{"formula": "sulvanite-type copper tantalum selenide", "sg": "P4̄3m", "case": "+2.4% uniaxial strain along [111]", "xc": "PBEsol", "lowest optical phonon at the zone centre (negative if imaginary) [cm⁻¹]": 74.59, "mean electronic relative permittivity": 7.425, "long-wavelength refractive index (mean over directions)": 2.725, "birefringence (extraordinary less ordinary index)": 0.024}
{"formula": "LaLiO₆Sn₂", "sg": "I4̄2m", "xc": "SevenNet-0 (machine-learned potential)", "lowest optical phonon at the zone centre (negative if imaginary) [cm⁻¹]": -179.3}
{"formula": "Sr2TiPbO6", "sg": "P4/mmm", "xc": "PBE", "lowest optical phonon at the zone centre (negative if imaginary) [cm⁻¹]": -279.1}
{"formula": "Rb2Mg2SbBi", "sg": "P4mm", "case": "+2% uniaxial strain along [001], other dimensions held", "xc": "PET-MAD-S 1.6 (machine-learned potential)", "lowest optical phonon at the zone centre (negative if imaginary) [cm⁻¹]": 58.95}